Calculated properties

adsorbed layer of NH on Al-terminated Al₃Ta(110), 1.4 nm² surface supercell / rev-vdW-DF2 (remark: the surface itself rearranges) / Φ at 10.8 adsorbates per nm² 3.29 eV / Φ at 12.9 adsorbates per nm² 3.20 eV / Φ at 15.1 adsorbates per nm² 3.44 eV / average Bader charge per adsorbate at a coverage of 15.1 nm⁻² -1.56 e
copper (111) surface with adsorbed SiCl, 0.9 nm² surface supercell / rev-vdW-DF2 (remark: lies above a mixture of thinner and denser layers in rev-vdW-DF2) / Φ at 2.2 adsorbates per nm² 5.31 eV / average Bader charge per adsorbate at a coverage of 2.2 nm⁻² 0.09 e
iridium (211) surface with adsorbed CH, 1.09 nm² surface supercell / rev-vdW-DF2 (remark: lies above a mixture of thinner and denser layers in rev-vdW-DF2) / Φ at 13.7 adsorbates per nm² 3.74 eV / average Bader charge per adsorbate at a coverage of 13.7 nm⁻² -0.30 e
initially unpassivated TiN(100) with hydrogen adsorbed to an areal density of 5.6 atoms/nm², surface unit cell of 0.71 nm² / RPBE//r2SCAN+rVV10 (remark: a rebuilt layer, which a real surface needn't reach) / work function Φ 3.22 eV / work function change relative to the unmodified surface 0.58 eV
CH₃O on CsCl-type RuSi(110) with mixed Ru/Si termination, 0.97 nm² surface supercell / rev-vdW-DF2 / Φ at 5.1 adsorbates per nm² 3.67 eV / average Bader charge per adsorbate at a coverage of 5.1 nm⁻² -0.79 e / Φ at 6.2 adsorbates per nm² 3.72 eV / average Bader charge per adsorbate at a coverage of 6.2 nm⁻² -0.79 e / Φ at 8.2 adsorbates per nm² 3.63 eV / average Bader charge per adsorbate at a coverage of 8.2 nm⁻² -0.79 e
NiSi in Pnma, free-standing 1.84 nm thick (010) film, 11 layers of atoms, upper face decorated with ordered fluorine adatoms at an areal density of 3.5 nm⁻² / PBEsol on rescaled r2SCAN geometries (remark: this method missed its lab check on elements' work functions) / (Φ_top + Φ_bottom)/2 5.09 eV
molybdenum (111) surface with adsorbed CH₂CHCH₂, 1.2 nm² surface supercell / rev-vdW-DF2 / Φ at 3.3 adsorbates per nm² 3.53 eV / average Bader charge per adsorbate at a coverage of 3.3 nm⁻² -0.93 e / Φ at 4.2 adsorbates per nm² 3.60 eV / average Bader charge per adsorbate at a coverage of 4.2 nm⁻² -0.87 e / Φ at 5.0 adsorbates per nm² 3.49 eV / average Bader charge per adsorbate at a coverage of 5.0 nm⁻² -0.79 e
initially clean Ag(100) after adsorption of 9.0 Cl atoms per nm², surface unit cell of 1.33 nm² / RPBE//r2SCAN+rVV10 (remark: a rebuilt layer, which a real surface needn't reach; r2SCAN+rVV10 missed its lab check on level shifts) / work function Φ 5.62 eV / work function change relative to the unmodified surface 1.57 eV
adsorbed NH₂ on the Al/Ni-terminated (110) surface of NiAl, 0.94 nm² surface supercell / rev-vdW-DF2 / Φ at 1.1 adsorbates per nm² 4.39 eV / average Bader charge per adsorbate at a coverage of 1.1 nm⁻² -0.85 e / Φ at 4.3 adsorbates per nm² 3.46 eV / average Bader charge per adsorbate at a coverage of 4.3 nm⁻² -0.69 e / Φ at 6.4 adsorbates per nm² 2.95 eV / average Bader charge per adsorbate at a coverage of 6.4 nm⁻² -0.70 e
one Sb atom on a free-standing 1H-TaS₂ sheet with an O impurity on one S site of the upper surface, adsorbed from above, 48-atom sheet supercell / rev-vdW-DF2 / vacuum level on the atom's side minus Fermi level 5.38 eV
an adlayer of CuCp on Al-terminated θ-CuAl2(001), 1.83 nm² cell / rev-vdW-DF2 (remark: lies above a mixture of thinner and denser layers in rev-vdW-DF2) / Φ at 1.1 adsorbates per nm² 3.89 eV / average Bader charge per adsorbate at a coverage of 1.1 nm⁻² -1.58 e / Φ at 2.2 adsorbates per nm² 3.72 eV / average Bader charge per adsorbate at a coverage of 2.2 nm⁻² -1.97 e
adsorbed layer of (CH₃)₃CN on Si-terminated Mo₃Si(110), 1.35 nm² surface supercell / rev-vdW-DF2 (remark: the surface itself rearranges; a forced packing, past saturation) / Φ at 4.4 adsorbates per nm² 3.26 eV / average Bader charge per adsorbate at a coverage of 4.4 nm⁻² -1.12 e / Φ at 5.2 adsorbates per nm² 3.25 eV / average Bader charge per adsorbate at a coverage of 5.2 nm⁻² -1.06 e